r2SCAN+U predicts that Co2MgO6Sb (space group R3, #146) has a bulk modulus divided by modulus of rigidity of 2.08, a P-wave velocity V_P of 7.08 km/s, a v_t of 3.83 km/s, a v_m of 4.28 km/s, a Debye temperature (Θ_D) of 585 K and a minimum lattice thermal conductivity of 1.7 W/(m K).